At the r²SCAN level, monoclinic Mg-Pt compound Mg3Pt7 in C2/m, No. 12 shows a formation energy of -0.67 eV per atom.
According to r2SCAN+rVV10, orthorhombic yttrium nickel telluride (Y5Ni2Te2) in Cmcm, No. 63 has a formation energy of -0.90 eV per atom.